## TiCr2B4 (Immm), (001) surface
r²SCAN results
work function Φ: 3.88 eV

## orthorhombic ZnNiAs (Pnma), (010) slab, no spin
r²SCAN results
specific surface energy: 0.76 J m⁻²

## triclinic NbCaO₃ (P1̄), (011) slab
r²SCAN results
specific surface energy: 0.82 J m⁻²

## Ca3Pt2 (R-3)
r2SCAN, harmonic results
lowest zone-center optical phonon frequency from r2SCAN (imaginary modes shown as negative): 53 cm-1
max. phonon frequency at q = 0 (r2SCAN, without NAC): 231 cm-1
DFT (r2SCAN) frequency of the lowest-lying period-doubling lattice mode (imaginary taken as negative): 36 cm-1
largest-magnitude imaginary frequency in the r2SCAN phonon spectrum (shown as negative, 0 if none): 0 cm-1
maximum phonon wavenumber at the r2SCAN level: 235 cm-1
average phonon frequency ⟨ω⟩ calculated with r2SCAN: 127 cm-1

## copper metaborate CuB₂O₄
r²SCAN results
modulus of rigidity: 114 GPa
Young's modulus E: 284 GPa

## rhombohedral LaSr₂N₂ (R3̄m)
r2SCAN+rVV10 results
formation energy per atom: -1.06 eV per atom

## orthorhombic SrBaSiO₄ (Pnma)
HSE06 results
computed direct gap E_g^dir: 6.54 eV

## rhombohedral La₂BaO₄ (R3m)
HSE06 results
formation energy per atom: -3.21 eV per atom

## BaTi30Mo6N39 (P-31m)
r²SCAN results
E_surf for the lowest-energy termination of the most easily formed face: 0.60 J m⁻²
electron work function for the energetically most favorable surface orientation and termination: 2.69 eV

## orthorhombic Be₂Rh₃Er (Imma), (211) slab
PBEsol results
specific surface energy: 2.20 J m⁻²

## hexagonal Pt₃Ca₅ (P6₃/mcm)
r²SCAN results
V/N: 24.9 Å3/atom

## Lu7AgGe4O20 (C2/c)
HSE06 results
computed band gap with SOC: 2.38 eV

## Ni2CrTh4N7 (Immm), (112) surface
r2SCAN+rVV10 results
specific surface energy: 1.81 J m⁻²

## tetragonal NiLaAsO (P4/nmm), (110) slab
r²SCAN results
r2SCAN-calculated energy of nondissociative adsorption of H₂: -0.11 eV

## monoclinic K₂NH₂ (C2)
r2SCAN+rVV10 results
total magnetic moment per atom: 0.00 Bohr magnetons per atom

## monoclinic Co₃SeS₅ (P2₁)
r²SCAN results
V/N: 14.7 Å3/atom

## AgCu5Ge5BO18 (P1)
r2SCAN+U results
computed direct gap E_g^dir: 0.92 eV

## trigonal KBa₄C₁₂H₈ (P3̄m1)
r2SCAN+rVV10 results
modulus of rigidity: 45 GPa
Young's modulus E: 109 GPa

## tetragonal AlMg₁₀Si₈AsP₂₀ (I4̄)
r²SCAN results
modulus of rigidity: 36 GPa
Young's modulus E: 94 GPa

## triclinic BeZn₁₁Cd₁₁SrO₂₄ (P1)
B3LYP results
formation energy per atom: -1.48 eV per atom

## Ga2HfO5 (Cmcm)
r²SCAN results
formation energy per atom: -2.64 eV per atom

## tetragonal Fe₃Mn₂Si₅ (P4/mnc)
r²SCAN results
bulk modulus: 139 GPa

## monoclinic Co₃₅BO₃₅N (Pm)
r2SCAN+U results
modulus of rigidity: 37 GPa
Young's modulus E: 104 GPa

## Os5Ga2Si6 (I4122)
r2SCAN+rVV10 results
formation energy per atom: -0.41 eV per atom